Compound & Space group & Case & Functional & Energy relative to the P63mc (form 1) structure [meV/atom] \\
\hline
6H-SiC & P63mc & started as P63mc (form 2) & GGA-PBE & -0.26 \\